Calculated properties

Within DFT (r2SCAN), SrMg₂As₂O₈ [R3̄] is found to have a net magnetic moment of 0.00 μB/atom.